We ran rev-vdW-DF2 on graphite (C) (P63/mmc) (remark: without LO-TO splitting) and found that its highest phonon wavenumber at q = 0 (without LO–TO splitting) is 1566 cm-1. Experiment gives it a highest zone-centre phonon of 1588 cm⁻¹ (graphite, E1u infrared-active mode, infrared spectroscopy). When In2PSb (P3m1) is calculated with PET-OMAD-S (machine-learned potential) (remark: without LO-TO splitting), the highest phonon wavenumber at q = 0 (without LO–TO splitting) is 287 cm-1. We ran SevenNet-0 (machine-learned potential) on KLaTi$_{2}$O$_{6}$ (I-42m) (remark: without LO-TO splitting) and found that its highest phonon wavenumber at q = 0 (without LO–TO splitting) is 765 cm-1. When ordered ZnSe$_{0.5}$Te$_{0.5}$ (P3m1) is calculated with Stillinger-Weber (force field) (remark: without LO-TO splitting), the highest phonon wavenumber at q = 0 (without LO–TO splitting) is 314 cm-1.